Simulation summary

Formula, Symmetry, System, Method, Remark, Result
transition state of the gas-phase silylation RuCp2 + SiH4 → Ru(SiH3)Cp + CpH, -, "singlet path, step 1 of 2", ωB97X-D3(BJ), -, r(Ru–C) of the scissile bond 2.15 Å; MBO of the Ru–C bond that breaks in the reaction 1.67; r(H–Si) of the scissile bond 1.52 Å; MBO of the H–Si bond that breaks in the reaction 0.75; distance between the Ru and Si atoms that become bonded in the reaction 2.90 Å; Mayer bond order (MBO) of the Ru–Si bond created during the reaction 0.25
Ti, P63/mmc, "randomly placed Al atoms on Ti sites, 12.0 per 100 lattice sites, atoms at rest, averaged over directions", PBEsol + Kubo-Greenwood, not checked against measurements, residual resistivity ρ0 136 micro-ohm cm; concentration-normalised residual resistivity of the defects 11 μΩ cm per % of sites
Si(CH3)2 on the (0001) surface of cobalt, -, -, r²SCAN+rVV10//rev-vdW-DF2, the same calculation in rev-vdW-DF2 missed its lab check, E_f [CH4(g)/SiH4(g)/H2(g) reference] -0.48 eV
polar orthorhombic HfO2 (space group Pca2_1) with 6.25% of the cations replaced by Y and 6.25% by Nb, -, "stress-free, one quasi-random Hf28Y2Nb2O64 cell, uniform polarization reversal with oxygen crossing the cation planes, through Pbcm", r²SCAN+rVV10, -, mean anion shift relative to the cation sublattice 0.692 Å; Z* of an anion averaged over its travel -2.03 e
BH* on Cu(111), -, 0.9 nm² cell, r²SCAN+rVV10//rev-vdW-DF2, lies above a mixture of thinner and denser layers in rev-vdW-DF2, "integral formation energy per adsorbate at 4.4 nm⁻², BH3(g)/H2(g) references -1.13 eV; integral formation energy per adsorbate at 8.9 nm⁻², BH3(g)/H2(g) references -1.14 eV; integral formation energy per adsorbate at 13.3 nm⁻², BH3(g)/H2(g) references -1.09 eV"
"In-Ga-Zn oxide (amorphous, 1:1:4 metal atomic ratio)", -, "In atom (with a share of the trapped electrons; neighbours O at 2.08, 2.11 and 2.12 Å; nearest metal In at 2.76 Å; 3.77 Å from the defect) at interstitial H (charge -1; as a hydroxyl; nearest metals Zn at 2.4 Å, Zn at 2.4 Å, Ga at 3.1 Å, In at 3.4 Å and Ga at 3.4 Å)", r²SCAN, "a learned potential made the glass; metals trap two of the electrons, and in HSE06 such forms are almost never as stable as charge +1", "change in atomic-sphere s occupancy Δns (same atom, with the defect minus without) 0.11"
silicon-alloyed rutile TiO2 containing 1 Si in place of Ti per 8 formula units, -, "(110) film clamped to the lattice of MoO2, space group Cm, the ideal rutile cell's axes a ≤ b", PBEsol, "the same calculation in r2SCAN+rVV10 missed its lab check; for one orientation of the dopants; the cell is polar, so this may be a frozen ferroelectric's response; r2SCAN+rVV10 missed a lab check of how strain shifts anatase's soft mode; undoped rutile TiO2 comes out much too soft", soft-mode frequency (E ∥ a) 77 1/cm; soft-mode frequency (E ∥ b) 77 1/cm; soft TO mode frequency for E ∥ c 138 1/cm; Δε_soft/ε_ion along a 0.11; relative contribution of the soft mode to the lattice dielectric constant along b 0.11; relative contribution of the soft mode to the lattice dielectric constant along c 0.23
"(Mg, Si)-codoped w-AlN with Mg on 8.33% and Si on 8.33% of cation sites", -, "(0001) film at +3% biaxial strain, one quasi-random Al40Mg4Si4N48 cell", PBEsol, the same calculation in r2SCAN+rVV10 missed its lab check, electromechanical coupling factor kt² 18.1 %
"S-substituted amorphous HfO2 (10.0 O/nm² replaced, initially bare surface)", -, 1.20 nm² cell, r²SCAN+rVV10, "a rebuilt layer, which a real surface needn't reach; from a provisional projection; one patch of a glass that a learned potential made; the slab may be too thin", "⟨ICOHP⟩ of intact Hf–O back bonds, before modification, surface Hf sites taking up 1 added S -4.74 eV; post-modification mean ICOHP of surviving back bonds to O at surface Hf bonded to 1 added S -4.82 eV"
BaNiO3-type barium titanium selenide, -, r2SCAN structure, HSE06 + Boltzmann transport with a constant mean free path, "the same calculation in r2SCAN missed its lab check; without dispersion, so weakly bound layers or chains may lie too far apart; its Fermi surface is small, so slight doping could change this greatly; this method found a gap on its coarse mesh, which may be false; so anisotropic that a polycrystal's value can lie far from the mean", ordinary Hall effect (OHE) coefficient in a weak a-axis magnetic field at 295 K (negative for electrons) -119 ×10⁻¹⁰ m³/C; ordinary weak-field Hall coefficient at 295 K with the field along the c axis (negative for electron-like carriers) 207 ×10⁻¹⁰ m³/C; directional mean of the ordinary Hall coefficient for ωcτ ≪ 1 at 295 K (RH < 0 for electrons) -10.5 ×10⁻¹⁰ m³/C
amorphous InGaZnO4 with a low mass density of 4.75 g cm⁻³, -, "O atom (bonded to 1 In, 2 Ga and 1 Zn; 3.86 Å from the defect) at interstitial H (charge -1; as a hydroxyl; nearest metals Ga at 2.4 Å, In at 2.5 Å, In at 2.6 Å, In at 2.8 Å and Ga at 3.0 Å)", r²SCAN, "such values missed their lab check; a learned potential made the glass; it may ionize in a larger cell; metals trap two of the electrons, and in HSE06 such forms are almost never as stable as charge +1; the sign means little, as η is near 1", ¹⁷O QCC (C_Q) -3.42 MHz; asymmetry ηQ of the quadrupole coupling tensor 0.93
monoclinic ZrO2, P21/c, "Os on Zr's site, net spin 2 μB at charge +2 and 3 μB at charge +1", r²SCAN, "a lower electronic state was found; the carrier changes its orbital on the way; such barriers missed their lab check, and real ones can be far lower", "Eb (Marcus), electron capture, q = +2 0.69 eV"
reaction Ru(Me-amd)* → Ru* + Me-amd* on Ru(10-11), -, "Me-amd: N,N'-dimethylacetamidinate", rev-vdW-DF2, -, "stretched Ru-N bond length in the TS geometry (bond breaking) 3.05 Å; ν‡ (magnitude of the imaginary frequency, fixed slab) 44 1/cm; net Bader charge on the adsorbate in the activated complex -0.45 e; ZPE difference between transition state and initial state 0.00 eV"
gas-phase Ta(NH2)5 fragmentation yielding Ta(NH2)4 and NH2, -, -, B2GP-PLYP-D3(BJ)//ωB97X-D3(BJ), not checked against measurements, bond dissociation energy at 0 K 3.65 eV
"H-containing amorphous SiBCN (8 at.% H, simulated as Si28B24N54C8H10)", -, "reaction Si-C + NH3 → Si-NH2 + H-C of one molecule with one Si-C bond, at one 1.88 Å bond picked as typical, with the attacked Si bonded to 3 N and 1 C, and the leaving C to 1 B and 3 Si at angles of 77°, 99° and 115° to the bond, in the product", r²SCAN+rVV10, the glass is a bond-switching model, net charge on the attacked Si by Bader partitioning 3.12 e; QTAIM charge of the leaving C atom -2.04 e; Bader charge on the N atom of the molecule -1.66 e; Bader charge q(H) of the transferred atom 0.05 e
"NaCl-type Al0.67Sc0.33N with Ti on 12.5% of cation sites, compensated by 4.17% cation-site vacancies", -, "stress-free, one quasi-random Al24Sc16Ti6N48 cell", LDA, the same calculation in HSE06 missed its lab check, calculated bandgap (counting any defect levels) 0.1 eV
gas-phase ion-pair formation e⁻ + dmbd → CH3C(CH2)C(CH)CH3⁺ (rearranged) + H⁻ + e⁻, -, "parent molecule: 2,3-dimethyl-1,3-butadiene", B2GP-PLYP-D3(BJ)//ωB97X-D3(BJ), not checked against measurements, thermodynamic energy threshold E_thr at 0 K 10.35 eV
one N atom replacing one O atom in amorphous In-Zn oxide (In:Zn atomic ratio 1:1), -, "at an O site originally bonded to In at 2.08 Å, In at 2.12 Å, In at 2.15 Å", HISS, "a learned potential made the glass; not checked against measurements, and a related check on crystals missed; one site in one model; may include the glass's own relaxation; includes a lasting rearrangement of the glass", E_CBM - E(+/−) 1.44 eV; E(+/−) - E_VBM 1.40 eV
substitutional Ru on the Ni site in amorphous Ni55W45, -, mean over sites, RPBE on r²SCAN geometries, not checked against measurements; a learned potential made the glass, "formation energy of the substitutional atom, bulk Ru and Ni references 0.13 eV"
LaZn4, "Cmcm, no. 63", "r2SCAN structure, axes c < a < b", HSE06, -, ⟨vF⟩ 6.01 ×10⁵ m/s
Ru substituting for one Zr atom at a depth of 1.1 Å in Si-terminated ZrSi2(021), -, axes c < a < b, rev-vdW-DF2, -, Ru height above the topmost atoms of the clean surface -1.52 Å; off-site displacement of Ru 0.51 Å; distance from the ruthenium atom to its nearest silicon neighbor 2.41 Å; Ru Bader charge -0.65 e; max. host atom displacement 0.58 Å
OH-terminated anatase TiO2(001) with 4.7 terminal OH groups per nm², -, "reaction O-Ti(NMe2)3* + H2O → O-Ti(NMe2)2(OH)* + HNMe2 (co-reactant's ligand exchange; following O-H* + Ti(NMe2)4 → O-Ti(NMe2)3* + HNMe2; the grafted Ti is bonded to one O of the surface), 1.28 nm² cell", RPBE//r²SCAN+rVV10, not checked against measurements, "binding energy before reaction (negative if bound) -0.27 eV; energy of reaction between isolated reactants and isolated products -0.74 eV; reaction energy for the lowest-energy site found, between separated reactants and separated products -0.74 eV; energy of the adsorbed products relative to the separated reactants, before desorption 0.06 eV; energy needed to release the adsorbed product into the gas phase -0.80 eV"
"monoclinic Hf0.5Zr0.5O2 of space group P21/c doped with Gd (3.12% of cation sites) and Ga (3.12% of cation sites), compensated by vacancies on 1.56% of O sites", -, "stress-free, one quasi-random Hf15Zr15GdGaO63 cell", r²SCAN, not checked against measurements, mean high-frequency relative permittivity 4.64
3C-silver, -, "interstitial O diffusion, path: the lowest for long-range travel", PBEsol, -, diffusion barrier 0.50 eV